First-principles data

Task: estimate the r²SCAN result for orthorhombic RuCoCu₄Au₃ (space group Imm2).
Answer: average distance from Co to its 12 nearest neighbors 2.701 Å